Computed values

compound & system & functional & remark & bond strength (BDE, 0 K) [eV] \\
\hline
the gas-phase dissociation BeH2 → BeH + H & - & r2SCAN-D4//ωB97X-D3(BJ) & not checked against measurements & 3.77 \\
the gas-phase dissociation Al(NMe3) → Al + NMe3 & - & PBE0-D3(BJ)//ωB97X-D3(BJ) & not checked against measurements & 0.71 \\
reaction CdS(g) → Cd(g) + S(g) & - & ωB97M-V//ωB97X-D3(BJ) & not checked against measurements & 1.05 \\
the gas-phase dissociation TeH(iPr) → Te(iPr) + H & - & B2GP-PLYP-D3(BJ)//ωB97X-D3(BJ) & not checked against measurements; a structure keeps a stray imaginary mode & 2.62 \\
P(O)H → PO + H (gas phase) & - & r2SCAN-D4//ωB97X-D3(BJ) & not checked against measurements & 2.69 \\
AsOBr → AsBr + O (gas phase) & - & r2SCAN-D4//ωB97X-D3(BJ) & not checked against measurements & 5.16 \\
gas-phase dissociation Ta(O)H(OiPr)2 → Ta(O)H(OiPr) + OiPr & - & B2GP-PLYP-D3(BJ)//ωB97X-D3(BJ) & not checked against measurements & 5.58 \\
gas-phase dissociation AlMeBr2 → AlBr2 + CH3 & - & B2GP-PLYP-D3(BJ)//ωB97X-D3(BJ) & not checked against measurements & 3.41 \\
gas-phase dissociation MeCpH → MeCp + H & parent molecule: 1-methylcyclopentadiene & CCSD(T)//ωB97X-D3(BJ) & not checked against measurements & 3.45 \\
PF$_{2}$Br → PF$_{2}$ + Br (gas phase) & - & B2GP-PLYP-D3(BJ)//ωB97X-D3(BJ) & not checked against measurements & 2.88 \\
the gas-phase dissociation Hf(CH2tBu)Cl3 → Hf(CH2tBu)Cl2 + Cl & - & ωB97M-V//ωB97X-D3(BJ) & not checked against measurements & 5.41 \\
SnF$_{2}$ + NH$_{2}$ dissociation channel of the isolated SnF$_{2}$(NH$_{2}$) molecule & - & PBE0-D3(BJ)//ωB97X-D3(BJ) & not checked against measurements & 1.08 \\
the gas-phase dissociation AlCl2(OCH2CF3) → AlCl(OCH2CF3) + Cl & - & r2SCAN-D4//ωB97X-D3(BJ) & not checked against measurements & 5.05 \\
InHBr → InBr + H (gas phase) & - & r2SCAN-D4//ωB97X-D3(BJ) & not checked against measurements & 0.95 \\
the gas-phase dissociation AlCl(OH)2 → Al(OH)2 + Cl & - & ωB97M-V//ωB97X-D3(BJ) & not checked against measurements & 5.18 \\
SnCl$_{4}$ + H$_{2}$O dissociation channel of the isolated SnCl$_{4}$(OH$_{2}$) molecule & - & r2SCAN-D4//ωB97X-D3(BJ) & not checked against measurements & 0.30 \\
the gas-phase dissociation YCp2 → YCp + Cp & - & PBE0-D3(BJ)//ωB97X-D3(BJ) & not checked against measurements; a ground state's spin is unsure & 4.28 \\
V(O)H → VH + O (gas phase) & - & ωB97M-V//ωB97X-D3(BJ) & not checked against measurements; unsure, as CCSD(T) disagrees & 6.17 \\
the gas-phase dissociation GaF2Br → GaFBr + F & - & r2SCAN-D4//ωB97X-D3(BJ) & not checked against measurements & 5.05 \\
MgFCl → MgCl + F (gas phase) & - & CCSD(T)//ωB97X-D3(BJ) & not checked against measurements & 6.05 \\
the gas-phase dissociation CF3CO → CF3 + CO & parent molecule: trifluoroacetyl radical & B2GP-PLYP-D3(BJ)//ωB97X-D3(BJ) & not checked against measurements & 0.24 \\
SnO(OH) + OH dissociation channel of the isolated SnO(OH)$_{2}$ molecule & - & PBE0-D3(BJ)//ωB97X-D3(BJ) & not checked against measurements & 2.78 \\
gas-phase dissociation Si(OH)(OEt)2 → Si(OH)(OEt) + OEt & - & ωB97M-V//ωB97X-D3(BJ) & not checked against measurements; a structure keeps a stray imaginary mode & 2.58 \\
gas-phase dissociation Mo(NMe2)2 → Mo(NMe2) + NMe2 & - & ωB97M-V//ωB97X-D3(BJ) & not checked against measurements & 3.12 \\
the gas-phase dissociation SnBrI2 → SnI2 + Br & - & r2SCAN-D4//ωB97X-D3(BJ) & not checked against measurements & 1.79 \\
MoO$_{2}$Cl$_{2}$(AsH$_{3}$) → MoOCl$_{2}$(AsH$_{3}$) + O (gas phase) & - & ωB97M-V//ωB97X-D3(BJ) & not checked against measurements; a ground state's spin is unsure & 5.22 \\
GaHFCl → GaFCl + H (gas phase) & - & B2GP-PLYP-D3(BJ)//ωB97X-D3(BJ) & not checked against measurements & 3.26 \\
SiF$_{2}$ + SH dissociation channel of the isolated SiF$_{2}$(SH) molecule & - & CCSD(T)//ωB97X-D3(BJ) & not checked against measurements & 1.72 \\
the gas-phase dissociation CoI(CO)3 → Co(CO)3 + I & - & ωB97M-V//ωB97X-D3(BJ) & not checked against measurements; a ground state's spin is unsure & 2.45 \\
SbF$_{2}$ → SbF + F (gas phase) & - & CCSD(T)//ωB97X-D3(BJ) & not checked against measurements & 4.51 \\
Rh(SiH$_{3}$)(CO)$_{3}$ + CO dissociation channel of the isolated Rh(SiH$_{3}$)(CO)$_{4}$ molecule & - & PBE0-D3(BJ)//ωB97X-D3(BJ) & not checked against measurements & 0.85 \\
MnI(CO) + CO dissociation channel of the isolated MnI(CO)$_{2}$ molecule & - & B2GP-PLYP-D3(BJ)//ωB97X-D3(BJ) & not checked against measurements; spin-contaminated & 0.75 \\